DFT results

Mg₁₇Sr₂ (space group #194)
functional: DFT-r2SCAN
permittivity at 633 nm (ε1): -24
permittivity at 633 nm (ε2): 15

CoMn₂Ti₃ (space group #123)
functional: DFT-r2SCAN
permittivity at 633 nm (ε1): 9.2
permittivity at 633 nm (ε2): 24

AgYBaS₃ (space group #63)
functional: DFT-r2SCAN
field gradient Vzz (Ag): -3.13 ×10²¹ V/m²
field gradient's asymmetry (Ag): 0.83
field gradient Vzz (Ba): -1.07 ×10²¹ V/m²
field gradient's asymmetry (Ba): 0.54
quadrupole coupling size (Ba): 6.09 MHz
highest NQR line (Ba): 3.19 MHz

ReEu₆O₁₂ (space group #148)
functional: DFT-r2SCAN
states at the Fermi level per eV per atom of its element (Eu 5d): 0.038
states at the Fermi level per eV per atom of its element (Eu 4f): 1.78
states at the Fermi level per eV per atom of its element (Re 5d): 0.061
states at the Fermi level per eV per atom of its element (O 2p): 0.066

PtNi₄La₂Sb₃ (space group #115)
functional: DFT-r2SCAN
wavelength (dip in reflectance): 390 nm
reflectance (dip in reflectance): 35 %

AlZnNiCo (space group #99)
functional: DFT-r2SCAN
unscreened plasma energy of free electrons: 4.41 eV
least unscreened plasma energy over polarisations: 3.56 eV
lowest plasmon: 16.89 eV
plasmonic quality −ε1/ε2 at 633 nm: 0.36
sunlight absorbed by an opaque piece: 42 %
daylight through a 10 nm film: 31 %

NbTe₂ (space group #194)
functional: r2SCAN+rVV10
mean Bader basin volume (Nb): 16.0 Å³
mean Bader basin volume (Te): 33.8 Å³

SnScCuSe₃ (space group #11)
functional: DFT-r2SCAN
distance to the next valence band: 0.06 eV

Y2PdAl6 (space group P-3m1)
functional: DFT-r2SCAN
resistivity times mean free path along worst axis: 18.9 ×10⁻¹⁶ Ω m²

Pa₂RaS₅ (space group #140)
functional: r2SCAN+rVV10
calculated band gap with spin-orbit coupling: 0.00 eV

SrPdAu4In (space group I-4m2)
functional: DFT-r2SCAN
mean Bader basin volume (Sr): 17.2 Å³
mean Bader basin volume (Pd): 18.1 Å³
mean Bader basin volume (Au): 22.4 Å³
mean Bader basin volume (In): 16.5 Å³

Pb₃SrSe₄ (space group #139)
functional: r2SCAN+rVV10
energy above hull: 2 meV/atom
cohesive energy: 3.86 eV/atom
density: 7.25 g/cm³
formation energy with spin-orbit coupling: -1.018 eV/atom